Simulation summary

At the ωB97M-V//ωB97X-D3(BJ) level, the gas-phase dissociative electron attachment e⁻ + MeCH=NH → CH2CHNH⁻ + H (parent molecule: ethanimine) (remark: not checked against measurements) shows a thermochemical threshold energy at 0 K of 2.73 eV.
At the r2SCAN+rVV10//rev-vdW-DF2 level, the dissociation of MoO2* into MoO* and O* on Si-terminated hexagonal MoSi2(10-11) (remark: the same calculation in rev-vdW-DF2 missed its lab check) shows an activation barrier from the adsorbed reactant of 0.92 eV.
At the PBE0-D3(BJ)//ωB97X-D3(BJ) level, the Ge(OH)3 + F channel of gas-phase GeF(OH)3 dissociation (remark: not checked against measurements) shows a bond dissociation energy at 0 K of 5.29 eV.
At the LC-ωPBE-D3(BJ)/SMD//B3LYP-D4 level, aqueous-phase acidic hydrolysis of the silicon–nitrogen bond by H3O⁺ in silicon nitride modeled as the Si(NH2)2(OH)-NHSiH3 cluster (no further explicit waters, etchant at 1 mol/L, associative path) (remark: this method missed its lab check; probably overstates the barrier, as another protonated group would leave first; with so few waters the separated reactants lie too high, so the etchant seems too reactive; ωB97M-V's Si-N barriers are far below those from measured etch rates) shows a Gibbs energy barrier at 25 °C (largest rise from the reactants or any minimum reached first) of 122.2 kJ/mol and a log10 of the Eyring rate per bond in s⁻¹ (25 °C, 1 mol/L of etchant) of -8.6.
According to RPBE//rev-vdW-DF2, *MoO2Cl2 → *MoO2Cl + *Cl on Mo(321) predosed with oxygen to 10.8 atoms nm⁻² (1.11 nm² cell) (remark: the layer rearranges into a higher form than its reference, and a lower one may exist; an adsorbed state may be short-lived; further bonds break past the saddle) has an activation barrier from the adsorbed reactant of 0.04 eV.
At the HSE06-D3(BJ)//r2SCAN+rVV10 level, the reaction Ru(PhEt)(Et-chd) → Ru(PhEt)* + Et-chd (Ru(PhEt)(Et-chd) = (1-ethyl-1,4-cyclohexadiene)(ethylbenzene)ruthenium) on AlN(0001), with NH2 on three in four of the top Al atoms and NH3 on the rest (1.00 nm² cell) (remark: r2SCAN+rVV10 missed its lab check on barriers; a lower path may exist; crowded by its periodic images; from a constrained structure, not a true saddle; the polar slab has an unscreened field) shows an activation barrier (from the adsorbed state) of 2.10 eV.
At the r2SCAN with a full core hole level, an O atom (neighbours Ga at 1.96 Å (which has 5 O), In at 2.07 Å (5 O), In at 2.12 Å (6 O); 3.97 Å from the defect) at an O vacancy (charge 0; the missing O was bonded to 2 Ga and 1 Zn; nearest metals Zn at 1.6 Å, Ga at 1.6 Å, Ga at 1.6 Å, Ga at 3.1 Å and Ga at 3.3 Å) in a-InGaZnO (In:Ga:Zn = 1:2:1) (1 eV broadening, energy scale calibrated to ZnO's measured peak) (remark: such values missed their lab check; a learned potential made the glass) shows an onset of the O K-edge absorption (where the cross-section reaches 0.25 Mb) of 530.54 eV, a centroid of the O K-edge absorption (over 528 to 548 eV) of 538.47 eV, a peak energy of the O K-edge absorption (1st of 5 peaks) of 533.8 eV, a peak energy of the O K-edge absorption (2nd of 5 peaks) of 535.7 eV, a peak energy of the O K-edge absorption (3rd of 5 peaks) of 538.4 eV and a peak energy of the O K-edge absorption (4th of 5 peaks) of 541.3 eV.
At the rev-vdW-DF2 level, the reaction Ir(acac)3(g) + 6 HCHO(g) → Ir(s) + 9/2 C2H4(g) + 12 CO(g) + 15/2 H2(g) (acac: acetylacetonate) (remark: this method missed its lab check, putting depositions too far uphill) shows an electronic reaction energy of 12.31 eV, a reaction free energy with each gas at 1 bar (200 °C) of -1.68 eV, a reaction free energy with each gas at 1 bar (300 °C) of -4.15 eV and a reaction free energy with each gas at 1 bar (400 °C) of -6.61 eV.
At the DFT (r2SCAN) level, tantalum incorporated on the yttrium sublattice in trigonal yttrium oxyfluoride (remark: this charge state isn't settled) shows a Bader charge of the Ta atom (defect charge -2) of 1.41 e.
According to spin-polarized r2SCAN+rVV10 on geometries relaxed without spin, a short-circuited SrRuO3/KNbO3/SrRuO3 (001) capacitor with a tetragonal P4mm film and SrO-terminated electrodes (17 cation planes thick, ending in NbO2, cubic perovskite SrRuO3 strained to fit the film, abrupt single-domain model) (remark: the same calculation in r2SCAN+rVV10 missed its lab check; carriers spilled into the film in r2SCAN+rVV10, so barriers and fields reflect a pinned band edge, not the interface; includes any change in the interface's bonding) has a change in the electron barrier on polarization switching (pointing away from the electrode minus toward it) of 0.49 eV.
According to HSE06 on r2SCAN geometries, an In atom (bonded to 6 O; to 5 O without the defect; 2.60 Å from the defect) at interstitial H (charge +1; as a hydroxyl; nearest metals Ga at 2.3 Å, Zn at 2.6 Å, In at 2.6 Å, Zn at 3.1 Å and Zn at 3.4 Å) in underdense amorphous InGaZnO4 of density 5.24 g/cm³ (remark: such values missed their lab check, which had only other elements; a learned potential made the glass; the sign means little, as η is near 1) has a quadrupole coupling C_Q of ¹¹⁵In of -230 MHz.
According to r2SCAN+rVV10, the reaction H* + H* → H2(g) (recombinative desorption; both atoms leave one Si atom) with both atoms from the first of two neighbouring top atoms that aren't dimerised (SiH-H and GeH-H) on H-covered Si(001)-2×1 (2.36 nm² cell) (remark: not checked against measurements) has a reaction energy (to the separated products) of 1.62 eV and a reaction energy (to the adsorbed products, before desorption) of 1.84 eV.
According to ωB97M-V//r2SCAN+rVV10, the reaction O-H* + GaEt3 → O-GaEt2* + C2H6 (first ligand exchange) on α-cristobalite SiO2(101) with 4.9 single silanols per nm² (1.63 nm² cell) (remark: not checked against measurements) has an adsorption energy before reaction (negative if bound) of -1.01 eV, a reaction energy (from the separated reactants to the separated products) of -1.48 eV, a reaction energy (from the separated reactants to the separated products, at the best site found) of -1.93 eV, a reaction energy (from the separated reactants to the adsorbed products, before desorption) of -1.87 eV and a desorption energy of the gaseous product of 0.39 eV.
According to r2SCAN+rVV10, H2 adsorbed on a full inhibitor layer of acetic acid (bound by AcOH → C2H3O2* + ½ H2; 7.6 per nm²) on bare Ru(0001) surface (1.57 nm² cell) (remark: includes a rearrangement of the surface) has a change in the cell's dipole moment on adsorption (positive if its positive end points outward) of 0.00 e Å, a change in work function on adsorption of 0.01 eV, a zero-point correction to the adsorption energy of 0.16 eV and a harmonic entropy of adsorption (250 °C, 1 bar) of -123 J/(mol K).
According to r2SCAN+rVV10, the reaction Si-CH3 + HCl → Si-Cl + CH4 of one molecule with one Si-CH3 bond in methyl-terminated OSG (SiCOH) with Me/Si ≈ 0.67 (Si27C18O45H54 cell) (at one 1.83 Å bond picked for a low transition state, with the attacked Si bonded to 3 O and 1 C, and the leaving C to 3 H and 1 Si at angles of 111°, 111° and 111° to the bond, at the transition state) (remark: the glass is a bond-switching model) has an imaginary wavenumber with the rest of the glass held still of 213 cm-1, a distance from the attacked Si to the leaving C of 2.19 Å, a distance from the attacked Si to the molecule's Cl of 2.65 Å, a distance from the molecule's Cl to the transferred H of 1.88 Å and a distance from the leaving C to the transferred H of 1.19 Å.
According to ωB97M-V//r2SCAN+rVV10, the reaction Ge-H* + AlMe3 → Ge-AlMe2* + CH4 (ligand exchange on a hydrogen-ended surface) on Ge(100)-(2×1):H, one H per surface dimer atom (1.28 nm² cell) (remark: not checked against measurements) has an adsorption energy before reaction (negative if bound) of -0.63 eV, a reaction energy (from the separated reactants to the separated products) of -0.88 eV, a reaction energy (from the separated reactants to the adsorbed products, before desorption) of -1.15 eV and a desorption energy of the gaseous product of 0.27 eV.
At the r2SCAN+rVV10 level, the etch reaction CoCl2(s) + 2 NH3(g) → CoCl2(NH3)2(g) of CoCl2 (bulk) (R-3m) (remark: another spin state is close in energy) shows an overall reaction energy per atom removed of -0.05 eV.
According to r2SCAN+rVV10//rev-vdW-DF2, the transfer of SiH from adsorbed cyclo[C(CH2CH3)(SiH)CHCHCHCH] to the Si-terminated (111) face of NiSi2 to leave an adsorbed EtCp ligand (remark: the same calculation in rev-vdW-DF2 missed its lab check; no saddle, as the path falls straight to the products) has an energy of the proposed path's top above the adsorbed reactant of 0.55 eV.
At the PBEsol on r2SCAN geometries level, Al_i in amorphous Ru46W28N26 (relaxed from the largest voids, mean over sites) (remark: the same calculation in r2SCAN missed its lab check; a learned potential made the glass; other atoms move most in some hops; the glass settled further at some sites; single hops understate the barrier to diffusion) shows a barrier of the easiest single hop of 1.40 eV and a solution energy at the easiest hop's saddle (against bulk Al) of 0.72 eV.
At the DFT-PBEsol level, the surface step with line direction [1-11] on the (110) plane of RuAl (ruthenium aluminide) (Pm-3m) (unreconstructed, one layer high, from the vicinal (5 4 -1) surface with terraces 10.9 Å wide, for the Ru atom with 8 neighbours within 3.09 Å) shows an outward displacement from the bulk site (normal to the vicinal surface) of -0.17 Å, a mean change in its bond lengths from the bulk of -2.7 % and a centre of its occupied d states (relative to the Fermi level) of -1.84 eV.
At the r2SCAN on r2SCAN+rVV10 geometries level, intact adsorbed COS on bare NiAl(110) surface (coverage 1.08 per nm²) (remark: at best metastable, as a reacted form is lower) shows a work function with the adsorbate of 5.01 eV.
According to HSE06 on r2SCAN+rVV10 geometries, rs-AlN with 50 cation% Sc (stress-free, one quasi-random Al24Sc24N48 cell) (remark: the same calculation in r2SCAN+rVV10 missed its lab check) has an energy relative to the wurtzite phase of 26.3 meV per formula unit.
According to r2SCAN+rVV10, Pca2₁ HfO2 with Sc on 12.5% and Ta on 12.5% of the cation sites (stress-free, one quasi-random Hf24Sc4Ta4O64 cell, uniform polarization reversal with oxygen crossing the cation planes, through Pbcm) has a volume per cation site (at the transition state) of 32.03 Å³ and a calculated band gap (at the transition state) of 4.03 eV.
According to r2SCAN+rVV10//PBE0-D3(BJ), the gas-phase reaction SiF2(CH3)2 → SiF(CH2)(CH3) + HF (remark: not checked against measurements) has a reaction enthalpy at 298 K of 402.9 kJ/mol.
According to PBEsol (partly with r2SCAN force constants) + T-matrix and Boltzmann transport, gadolinium incorporated on the gallium sublattice in GaN (gallium(III) nitride) (neutral, 1e20 defects/cm³, 300 K, relaxation-time approximation) (remark: the same calculation in r2SCAN missed its lab check; from a small supercell, whose images affect the defect strongly) has a phonon frequency (below which 50% of the heat is carried) of 3.5 THz and a phonon mean free path (below which 50% of the heat is carried) of 140 nm.
According to transition-state theory with Eckart tunneling on PW6B95-D3(BJ)//ωB97X-D3(BJ), the silyl-transfer reaction SnCl4 + SiH4 → Sn(SiH3)Cl3 + HCl in the gas phase (remark: not checked against measurements) has a log10 of the rate constant in cm³ molecule⁻¹ s⁻¹ (100 °C, high-pressure limit) of -38.8, a log10 of the rate constant in cm³ molecule⁻¹ s⁻¹ (200 °C, high-pressure limit) of -33.2, a log10 of the rate constant in cm³ molecule⁻¹ s⁻¹ (300 °C, high-pressure limit) of -29.5 and a log10 of the rate constant in cm³ molecule⁻¹ s⁻¹ (400 °C, high-pressure limit) of -26.9.
According to DFT (r2SCAN), a Zn atom (bonded to 5 O; 3.94 Å from the defect) at interstitial H (charge +1; as a hydroxyl; nearest metals Ga at 2.5 Å, Ga at 2.6 Å, In at 2.9 Å, In at 3.3 Å and Zn at 3.5 Å) in a-InGaZnO (In:Ga:Zn = 1:3:2) (remark: not checked against measurements; a learned potential made the glass; without the cell's charged background, about 0.2 eV higher per unit of positive charge; with the core hole its sign may differ) has an initial-state Zn 1s binding-energy shift (relative to its element's mean in the defect-free film) of -0.39 eV and an initial-state Zn 1s binding-energy shift (relative to the same atom without the defect) of 0.02 eV.
According to DFT (r2SCAN), an O atom (bonded to 3 In and 1 Zn; 3.13 Å from the defect) at interstitial H (charge -1; as H on metal; nearest metals Zn at 1.7 Å, In at 2.0 Å, Ga at 2.7 Å, In at 3.2 Å and In at 3.3 Å) in a-InGaZnO (In:Ga:Zn = 2:1:1) (remark: such values missed their lab check; a learned potential made the glass; usually not the lowest form at this charge) has a quadrupole coupling C_Q of ¹⁷O of 1.77 MHz and a field-gradient asymmetry η of 0.80.
According to a mean-field microkinetic model on rev-vdW-DF2 (worse than guessing on published processes), thermal ALD of Al3Sc on Al/Sc-terminated Al3Sc(111) from ScCp2Cl, then Al(CH3)2Cl, then H2 (doses: 10 Pa for 2 s then 100 Pa for 10 s then 100 Pa for 10 s, with 5 s purges) (remark: this model missed its lab check; the model has no sink for the precursor's carbon, so any that stays limits growth; saturation is unsure, as dense layers rebuild the surface; self-limited growth, with solid C favoured) has a net Al growth per cycle (400 °C) of 2.8 atoms/nm² and a net Sc growth per cycle (400 °C) of 0.58 atoms/nm².
At the LDA on r2SCAN+rVV10 geometries level, a shorted capacitor of wurtzite Zn0.67Mg0.33O (0001) between Ir(111) electrodes (8 cation planes thick, ordered alloy with zigzag chains of the rarer cation, fcc Ir strained to fit the film, abrupt single-domain model) (remark: not checked against measurements; a band edge is near the Fermi level in r2SCAN+rVV10, so carriers may spill into the film) shows an out-of-plane electric field in the film (negative if it opposes the polarization) of 4.7 MV/cm.
According to r2SCAN+rVV10, Co(CO)3(NO) on hydroxylated monoclinic HfO2(-111) with 2.3 terminal and 2.3 bridging OH per nm² (coverage 0.76 per nm², intact) (remark: a bond of the surface opens) has a shortest bond from adsorbate O to surface Hf of 2.26 Å, a shortest bond from adsorbate C to surface O of 1.32 Å, a largest change in C-O bond length on adsorption of 0.132 Å, a largest change in Co-C bond length on adsorption of 0.121 Å and a largest change in N-O bond length on adsorption of 0.048 Å.
At the DFT (r2SCAN) level, a substitutional beryllium atom in C (carbon) (Fd-3m) (net spin 3 μB at charge +1 and 2 μB at charge 0) (remark: the spin is unsure; one charge would lose its carrier to a band; such values missed their lab check) shows a relaxation energy (charge 0, from the geometry of charge +1) of 0.13 eV.